Calculated properties

yttrium oxychloride (YOCl) (space group P4/nmm, No. 129), neutral oxygen-site vacancy, 24-atom cell | LDA | mean outward shift of the defect site's first shell of neighbours 0.032 Å | largest shift of a host atom 0.042 Å
molybdenum mononitride (MoN) (space group P6$_{3}$/mmc, No. 194), neutral molybdenum-site vacancy (site 2 of 2), 32-atom cell | PBE | mean outward shift of the defect site's first shell of neighbours 0.008 Å | largest shift of a host atom 0.094 Å
alpha-ThSi2-type lanthanum disilicide (space group I4$_{1}$/amd, No. 141), neutral lanthanum-site vacancy, 30-atom cell | r²SCAN | mean outward shift of the defect site's first shell of neighbours -0.030 Å | largest shift of a host atom 0.063 Å
ordered Cd$_{0.5}$Zn$_{0.5}$Te (space group P3m1, No. 156), neutral tellurium-site vacancy (next to 3 Cd and 1 Zn), 36-atom cell | r²SCAN | mean outward shift of the defect site's first shell of neighbours -0.369 Å | largest shift of a host atom 0.761 Å
Ge$_{4}$Si$_{3}$C (space group P3m1, No. 156), neutral silicon-site vacancy (site 1 of 3), 32-atom cell | PBE | mean outward shift of the defect site's first shell of neighbours -0.078 Å | largest shift of a host atom 0.378 Å
gallium phosphide (GaP), neutral gallium-site vacancy, 32-atom cell | PBEsol | mean outward shift of the defect site's first shell of neighbours -0.152 Å | largest shift of a host atom 0.152 Å
SnGe$_{4}$STe$_{4}$ (space group Cm, No. 8), neutral tin-on-germanium antisite (site 4 of 4), 30-atom cell | rVV10 | mean outward shift of the defect site's first shell of neighbours 0.108 Å | largest shift of a host atom 0.113 Å
CsRbH2 (space group R-3m), neutral Rb-on-Cs antisite, 28-atom cell | PBEsol | mean outward shift of the defect site's first shell of neighbours -0.088 Å | largest shift of a host atom 0.088 Å